Calculated properties

formula, case, method, remark, result
the aqueous cleavage of the Si-O bond of Si(NH2)2(OH)-OSiH3 (a cluster model of silicon oxynitride) by HF2⁻ with NH4⁺, "3 further explicit waters, etchant at 1 mol/L, its parts already together, associative path", ωB97M-V/C-PCM//B3LYP-D4, this method missed its lab check, "Gibbs free energy of association of the separated reactants into the reactant complex at 25 °C 14.3 kJ mol⁻¹; activation free energy from the separated reactants to the first transition state (Si–F bond formation) at 25 °C 41.5 kJ mol⁻¹; relative Gibbs energy of intermediate 1 (adduct, 25 °C, separated reactants = 0) -25.3 kJ mol⁻¹; free energy of the hydrogen-transfer transition state TS2 with respect to the isolated reactants at 25 °C 14.4 kJ mol⁻¹; relative Gibbs energy of the adduct INT2 (25 °C, separated reactants as zero) -17.7 kJ mol⁻¹; ΔG(TS3, Si–F formation) vs. separated reactants at 25 °C 1.2 kJ mol⁻¹"
H3O⁺-mediated Sn–O bond hydrolysis in Sn(OH)F2–OSn(OH)3 (SnO2 cluster model) in aqueous solution, "3 further explicit waters, etchant at 1 mol/L, hydrolysis", r2SCAN-D4/SMD//B3LYP-D4, "this method missed its lab check; includes the metal's uptake of water; the metal may hold too few waters; forms with a further bridge, which can be much lower, were left out", "Gibbs free energy of association of the separated reactants into the reactant complex at 25 °C -142.3 kJ mol⁻¹; G(TS) − ΣG(isolated reactants) for Sn–O bond cleavage at 25 °C -79.6 kJ mol⁻¹; G_rel of the product complex (25 °C, reference: infinitely separated reactants) -107.5 kJ mol⁻¹"
aqueous cleavage of the Ti-N bond of Ti(OOH)(OH)2-NHTi(OH)3 (a cluster model of titanium nitride in peroxide) by H2O2 (keeping its O-O bond), "3 further explicit waters, etchant at 1 mol/L, a path on which the metal first binds the new group", ωB97M-V/SMD//B3LYP-D4, "this method missed its lab check; includes the metal's uptake of water; the metal may hold too few waters; forms with a further bridge, which can be much lower, were left out", "Gibbs free energy of association of the separated reactants into the reactant complex at 25 °C -1.2 kJ mol⁻¹; activation free energy from the separated reactants to the first transition state (Ti–O bond formation) at 25 °C 16.1 kJ mol⁻¹; Gibbs free energy of the first intermediate (bond intact, new non-water ligand on the metal) relative to the separated reactants at 25 °C 5.9 kJ mol⁻¹; relative Gibbs energy ΔG of INT2 (bond uncleaved, incoming non-water group bound to the metal, 25 °C, separated reactants as zero) -30.5 kJ mol⁻¹; free energy of the H-transfer transition state TS3 relative to the isolated reactants at 25 °C -27.0 kJ mol⁻¹; free energy of intermediate 3 with respect to the isolated reactants at 25 °C (bond not yet cleaved, metal bearing a new group other than water) -59.2 kJ mol⁻¹"
aqueous Si-Ge scission with the HF/H3O⁺ pair as the etchant (SiH2(GeH3)-GeH3 cluster for SiGe), "3 further explicit waters, etchant at 1 mol/L, its parts already together, associative path", r2SCAN-D4/SMD//B3LYP-D4, this method missed its lab check, "Gibbs free energy of association of the separated reactants into the reactant complex at 25 °C 28.3 kJ mol⁻¹; relative Gibbs energy of intermediate 1 (adduct, 25 °C, separated reactants = 0) 111.9 kJ mol⁻¹; relative Gibbs energy ΔG of INT2 (bond cleaved, incoming group bound to the central atom, 25 °C, separated reactants as zero) 133.1 kJ mol⁻¹; G_rel of the product complex (25 °C, reference: infinitely separated reactants) -21.1 kJ mol⁻¹"
"HF2⁻-mediated Ge–O cleavage of Ge(OH)3-OSiH3, a cluster model of oxidized SiGe, in aqueous solution", "no further explicit waters, etchant at 1 mol/L, associative path", DLPNO-CCSD(T)/CBS//B3LYP-D4 plus ωB97M-V/SMD solvation, "this method missed its lab check; with so few waters the separated reactants lie too high, so the etchant seems too reactive", "Gibbs free energy of association of the separated reactants into the reactant complex at 25 °C -3.3 kJ mol⁻¹; activation free energy from the separated reactants to the first transition state (Ge–F bond formation) at 25 °C 7.3 kJ mol⁻¹; Gibbs free energy of the intermediate (adduct) relative to the separated reactants at 25 °C 2.2 kJ mol⁻¹; G(TS2) − G(separated reactants) for Ge–O bond breaking with H transfer at 25 °C 28.3 kJ mol⁻¹; G_rel of the product complex (25 °C, reference: infinitely separated reactants) -19.1 kJ mol⁻¹"
the aqueous cleavage of the Ge-O bond of GeF3-OSi(OH)3 (a cluster model of a silicate of Ge) by H2O2 (keeping its O-O bond), "3 further explicit waters, etchant at 1 mol/L, associative path", LC-ωPBE-D3(BJ)/SMD//B3LYP-D4, this method missed its lab check, "Gibbs free energy of association of the separated reactants into the reactant complex at 25 °C 20.1 kJ mol⁻¹; relative Gibbs energy of intermediate 1 (adduct, 25 °C, separated reactants = 0) -19.3 kJ mol⁻¹; ΔG(separated reactants → transition state 2) for forming the Ge–O bond at 25 °C -3.6 kJ mol⁻¹; relative Gibbs energy of the adduct INT2 (25 °C, separated reactants as zero) -27.1 kJ mol⁻¹; free energy of the third transition state (2 hydrogen transfers) relative to the isolated reactants at 25 °C -5.6 kJ mol⁻¹; Gibbs free energy change for forming the third intermediate (adduct) from the isolated reactants at 25 °C -15.2 kJ mol⁻¹"
"aqueous Si(OH)F2-OSi(OH)3 + H2F3⁻ reaction (Si–O cleavage, SiO2 cluster model)", "3 further explicit waters, etchant at 1 mol/L, associative path", ωB97M-V/SMD//B3LYP-D4, this method missed its lab check, "Gibbs free energy of association of the separated reactants into the reactant complex at 25 °C -5.9 kJ mol⁻¹; activation free energy from the separated reactants to the first transition state (Si–F bond formation) at 25 °C 16.0 kJ mol⁻¹; relative Gibbs energy of intermediate 1 (adduct, 25 °C, separated reactants = 0) -10.6 kJ mol⁻¹; free energy of the hydrogen-transfer transition state TS2 with respect to the isolated reactants at 25 °C 0.1 kJ mol⁻¹; relative Gibbs energy of the adduct INT2 (25 °C, separated reactants as zero) -15.6 kJ mol⁻¹; ΔG(TS3) vs. separated reactants (Si–F formation, H transfer, 25 °C) 12.2 kJ mol⁻¹"
aqueous cleavage of the Ge-Ge bond of Ge(GeH3)(OH)2-GeH3 (a cluster model of germanium) by HF with HCl, "3 further explicit waters, etchant at 1 mol/L, its parts already together, associative path", PBE0-D3(BJ)/SMD//B3LYP-D4, this method missed its lab check, Gibbs free energy of association of the separated reactants into the reactant complex at 25 °C -2.2 kJ mol⁻¹